Computed values

film of crystalline TaAlN2 on a-ZrO2, interfacial oxygen 2 nm⁻²
functional: r²SCAN
remark: a learned potential made the glass
vacuum work function of the separated metal slab: 4.694 eV
ideal work of separation with unrelaxed surfaces: 3.369 J m⁻²

largely disordered TlW on amorphous ZrO2 with 4.5 O/nm² between them
functional: r²SCAN
remark: a learned potential made the glass
vacuum work function of the separated metal slab: 4.398 eV

film of crystalline technetium on a-Al2O3, interfacial oxygen 2 nm⁻²
functional: r²SCAN
remark: a learned potential made the glass
vacuum work function of the separated metal slab: 5.084 eV
ideal work of separation with unrelaxed surfaces: 2.148 J m⁻²

film of crystalline Ir3Pt on a-HfSiO4
functional: r²SCAN
remark: a learned potential made the glass
vacuum work function of the separated metal slab: 5.591 eV
ideal work of separation with unrelaxed surfaces: 0.965 J m⁻²